RPA@r²SCAN run on HfTaIr6 (space group No. 225) finished: energy of mixing ΔE_mix (reference states: TaIr3 and HfIr3, both in space group Pm-3m) = -24.50 meV per atom